First-principles data

Compound  Space group  Functional  Remark  Mixing energy relative to Al2PSb and In2PSb in the Cm structure [meV/atom]
monoclinic ordered Al0.25In0.75P0.5Sb0.5  #8  HISS  doubtful: it includes the strain energy of another functional's geometry  5.881
monoclinic ordered Al0.75In0.25P0.5Sb0.5  #8  OFR2  -  14.75
AlInPSb  Cm  OFR2  -  -4.852